Q: What does WC give for cubic Mo₆PtAg (Pm-3)?
A: The density of states within about 0.4 eV of the Fermi energy is 0.939 states/eV per atom.